DFT results

Compound  Space group  Case  Theory  EA [eV]  observed
CdBr2 (cadmium dibromide)  R-3m, rhombohedral  free-standing 2D crystal, 2 monolayers  r2SCAN+rVV10  3.85  -
tetragonal bismuthyl bromide  P4/nmm, tetragonal  free-standing 2D crystal, 2 monolayers  rev-vdW-DF2  5.11  -
ZrTeS4  -  point defect Te_Zr (q = 0) in a sheet, calculated in a cell of 36 atoms  r2SCAN+D3(BJ)  4.74  -
TiWO5  Cm, monoclinic  (010) surface plane, 3.8 Å thick layer  HSE06  3.61  -
InGa2N2As  P3m1, trigonal  (11-20) surface plane, 5.3 Å thick layer  HSE06  4.26  -
CdGeN2 (cadmium germanium nitride)  I-42d, tetragonal  (110) surface plane, 8.6 Å thick layer  mTASK  3.50  -
K4OBr2  I4/mmm  (100) surface, 10.2 Å film  HSEsol+SOC  1.31  -
ceria (cerium(IV) oxide)  -  (111) surface plane, 9.3 Å thick layer  PBEsol  4.36  CeO2 (Fm-3m): electron affinity = 4 eV (from conduction band minimum versus vacuum)